Computed values

* Ag3Rb3Sb2 (R-3m): HSE06 computed minimum direct band gap 1.905 eV, directionally averaged hole effective mass (harmonic mean) 0.684 m₀
* Cd4SeTe5Zn2 (P3m1): r²SCAN lowest optical phonon frequency at Γ (imaginary shown as negative) 20.49 1/cm
* MgPtCuIn (F-43m): PET-OMAD-S (machine-learned potential) formation energy per atom -0.40 eV per atom
* CaMgO2 (Pmmn): r²SCAN+D3(BJ)-ATM (remark: without LO-TO splitting) highest Γ-point phonon frequency 552 1/cm
* InSc3SeTe5 (R3m): vdW-DF2 computed band-gap energy 0.21 eV
* Li2BeSiTe4 (I-4), at 4 GPa: HSE06 computed minimum direct band gap 2.344 eV
* AsGa (I4mm): PET-OMat-S (machine-learned potential) lowest optical phonon frequency at Γ (imaginary shown as negative) 137.5 1/cm
* Al4Ca3Zn2 (P-62m): r²SCAN ρ 3.065 g/cm³, average nearest-neighbor distance 2.863 Å, cell parameter a 7.283 Å, unit cell dimension c 4.233 Å, mean distance between the zinc site and the 9 closest atoms 2.967 Å